DFT results

With HSE06 + transition-state theory with r2SCAN prefactors, we obtain for V_O in a-In-Ga-Zn-O (In:Ga:Zn = 2:1:2) (161-atom sample no. 5) (remark: a learned potential made the glass; not checked against measurements; corrected for the glass's own relaxation) a log10 D (cm²/s) at 100 °C, q = +2 of -21.8, a log10 D (cm²/s) at 200 °C, q = +2 of -17.8, a log10 D (cm²/s) at 300 °C, q = +2 of -15.3 and a log10 D (cm²/s) at 400 °C, q = +2 of -13.5.
Calculations on B segregant at the Ta-terminated Rh(111)/WC-type TaN(0001) coincidence interface (most stable site, one solute atom per 1.00 nm², matched at 16:13 surface cells, rotated by 13.9°, TaN strained by 1.5% and 1.5%) with r2SCAN meta-GGA (remark: an idealized interface, with no sites tried inside the TaN) yield a nearest Rh neighbor distance of the B solute of 2.00 Å, a Bader charge of the B solute of 0.26 e and an atomic volume of the B solute (Voronoi) of 8.6 Å3.
With PBE0-D3(BJ)//ωB97X-D3(BJ), we obtain for the gas-phase electron-impact dissociative ionization CHF2CHF + e⁻ → F⁺ + CHF2CH + 2e⁻ (parent molecule: 1,2,2-trifluoroethyl radical) (remark: not checked against measurements) a thermochemical threshold E_th(0 K) of 22.58 eV.
Calculations on the metathesis reaction RuF5 + SiH2Cl2 → RuHF4 + SiHCl2F in the gas phase with ωB97X-D3(BJ) yield an interatomic distance R(Ru-H) of the newly created bond in the first product of 1.55 Å, a Ru-H Mayer BO (bond formed, product 1) of 0.93, a Hirshfeld charge of Ru in the first product of 0.88 e, an interatomic distance R(Si-F) of the newly created bond in the second product of 1.59 Å, a Mayer bond index for the Si-F bond formed in the second product of 1.15 and a Hirshfeld partial charge q(Si) in the second product of 0.43 e.
Calculations on interstitial oxygen in amorphous indium gallium zinc oxide (In:Ga:Zn = 1:3:2) (at a site where it rests at charge 0 as a peroxide ion, with O bonded to Zn at 1.98 Å, Zn at 2.07 Å, and O bonded to Ga at 1.85 Å, Ga at 2.13 Å) with DD-PBE0 (remark: a learned potential made the glass; not checked against measurements, and a related check on crystals missed; a single hole may be bound too weakly; one site in one model; includes a lasting rearrangement of the glass) yield a (0/-) defect level below the bottom of the conduction band of 1.35 eV, a (-/2-) defect level below the bottom of the conduction band of 1.91 eV, a (0/-) defect level above the top of the valence band of 2.72 eV and a (-/2-) defect level above the top of the valence band of 2.16 eV.
Calculations on bis(ethylcyclopentadienyl)ruthenium adsorbed on amorphous Si3N4 with surface densities of 4.3 NH2 and 4.3 NH per nm² (1.16 nm² cell) with transition-state theory on HSE06-D3(BJ)//r2SCAN+rVV10 (remark: not checked against measurements; crowded by its periodic images; one patch of a glass that a learned potential made; the slab has a lower form) yield an activation energy for molecular desorption from the Arrhenius equation at 250 °C of 0.94 eV, a log10(k_des/s⁻¹) for molecular desorption at 150 °C of 6.3, a log10(k_des/s⁻¹) for molecular desorption at 250 °C of 8.5, a log10(k_des/s⁻¹) for molecular desorption at 350 °C of 9.9 and a log10(k_des/s⁻¹) for molecular desorption at 450 °C of 11.0.
With PBEsol + defect scattering theory, we obtain for a substitutional Br impurity in W [Im-3m] (remark: spin-orbit coupling would change it) a specific residual resistivity (dilute limit) of 9.04 μΩ cm per at.%.
With r2SCAN meta-GGA, we obtain for MgIn3 [Pm-3m] (remark: not checked against measurements) a Sharvin conductance per unit area through the (001) plane of 0.767 ×10¹⁵ S/m², a Sharvin conductance per unit area through the (110) plane of 0.782 ×10¹⁵ S/m², a Sharvin conductance per unit area through the (111) plane of 0.764 ×10¹⁵ S/m² and a ⟨G/A⟩ in the ballistic limit, averaged over all plane normals of 0.774 ×10¹⁵ S/m².
Calculations on the gas-phase dissociative ionization e⁻ + Ru(PhEt)(C4H6) → Ru(C4H6)⁺ + PhEt + 2 e⁻ (PhEt: ethylbenzene, ligand: butadiene) with r2SCAN-D4//ωB97X-D3(BJ) (remark: not checked against measurements) yield a thermochemical threshold E_th(0 K) of 9.48 eV.
Calculations on amorphous gallium zinc oxide (Ga:Zn = 5:1 in atomic ratio) with interstitial oxygen (at a site where it rests at charge 0 as a peroxide ion, with O bonded to Ga at 1.88 Å, Zn at 2.33 Å, and O bonded to Ga at 1.96 Å, Zn at 2.05 Å, Fermi level at the conduction band minimum, against ½O2) with HISS (remark: a learned potential made the glass; not checked against measurements, and a related check on crystals missed; a single hole may be bound too weakly; one site in one model) yield a formation energy of the defect in the -1 charge state of 0.06 eV.
With RPBE on r2SCAN+rVV10 geometries, we obtain for single Mn atom on free-standing ML 1H-WS2 with one empty S column (remark: the same calculation in r2SCAN+rVV10 missed its lab check) an E_b at the lowest-energy site, relative to the free atom (positive = bound) of 2.28 eV, a penetration transition-state energy vs. free atom of 1.63 eV, a ΔE_min (ref. adatom on pristine sheet) of -2.33 eV and an energy at the top of the pass-through path measured from the adatom state on the pristine monolayer of 1.58 eV.
With transition-state theory on r2SCAN+rVV10, we obtain for the reaction O-H* + MoCl5 → O-MoCl4* + HCl on OH-terminated amorphous Ta2O5 (4.7 OH nm⁻²) (1.27 nm² cell, gas at 10 Pa) (remark: this method missed its lab check on sticking probabilities; a higher saddle may lie on the way; one patch of a glass that a learned potential made; other bonds change too; the slab has a lower form; with estimated vibrations) a decadic logarithm of the reverse reaction rate constant, k in s⁻¹, at 250 °C of 12.5 and a log10 γ (γ = reaction probability per collision) at 250 °C of 0.0.